| formula | symmetry | case | theory | result |
|---|---|---|---|---|
| Nb2Te2S | P21/m | (10-1) surface, slab: large | RPBE | ΔE_H (RPBE) 0.53 eV |
| Y12Ni6Bi | Im-3 | (1 0 0) surface plane | RPBE | RPBE molecular adsorption energy of N2 -2.40 eV |
| Sr3Cu2Sc2O5S2 | I4/mmm | - | r²SCAN+rVV10 | crystallographic density D_x 4.89 g/cc; cohesive energy E_c 5.77 eV/atom |
| As2TeSe2 | P21/c | - | r²SCAN+rVV10 | atomic volume 27.6 Å³ per atom |
| Y3ZnN | Pnma | (1 0 0) surface plane | r²SCAN | surface energy γ 1.36 J/m^2 |
| SrNb8O14 | Pbam | interstitial H | the study of a defect (r²SCAN, against HSE06's band edges) | defect formation energy E_f (E_F at midgap, most favorable chemical potentials) -0.23 eV |
| PbTiO4 | I41md | (100) surface | r²SCAN | adsorption energy of CO at a cation site -0.38 eV |
| B2 MgAg | Pm-3m | neutral Mg vacancy defect (v_Mg) | r²SCAN | vacancy-induced change in total magnetic moment 0.00 Bohr magnetons |